rVV10 predicts that ScGe2BiSe5 (space group P3m1, No. 156) has a density of states within about 0.2 eV of the Fermi level of 0.253 states/eV per atom, a shear modulus (Hill average) of 16.68 GPa, a Young's modulus (Hill average) of 42.80 GPa, an elastic constant C11 of 68.06 GPa, an elastic constant C12 of 27.21 GPa and an elastic constant C13 of 19.97 GPa.
GGA-PBEsol predicts that Sn3PbSi (space group R3m, No. 160) has a theoretical band gap of 0.00 eV.
r²SCAN+rVV10 predicts that WNbRuNi (space group P-1, No. 2) (remark: doubtful: the average over energy may be far from the value at the Fermi level itself, and can even change the other way) has a density of states within about 0.4 eV of the Fermi level of 0.709 states/eV per atom.
GGA-PBEsol gives RuPt3 (space group P4/mmm) a lowest optical phonon at the zone centre (negative if imaginary) of 86.17 cm⁻¹.
r²SCAN gives PbRuF6 (space group R-3, No. 148) an energy of formation of -2.20 eV/atom.
HSE predicts that Na3MoO3F3 (space group R3) (-3% biaxial strain in the (0001) plane) has a theoretical smallest direct gap of 5.814 eV.
HSE predicts that Pd3Si2 (space group R-3m, No. 166) (+2.4% biaxial strain in the (0001) plane) has a theoretical band gap of 0.00 eV.
LDA predicts that Ga2TeSe (space group Pm) has a volume of 26.6 Å³/atom.
LDA predicts that Ta3VRh4 (space group I4/mmm, No. 139) has a density of states within about 0.2 eV of the Fermi level of 0.853 states/eV per atom.
BLYP predicts that CoNiCuAl3 (space group Amm2) (remark: doubtful: it includes the strain energy of another functional's geometry) has an energy of formation of -0.31 eV/atom.
MACE-MPA-0 (machine-learned potential) gives Co2AuIn (space group P4/mmm) an elastic constant C44 of 92.94 GPa, a Poisson's ratio (Hill average) of 0.325, a longitudinal speed of sound in a polycrystal of 4.194 km/s, a transverse speed of sound in a polycrystal of 2.136 km/s and an elastic Debye temperature of 288.9 K.
HSE gives Gd3RbTl2S6 (space group C2/m, No. 12) a theoretical band gap of 2.42 eV.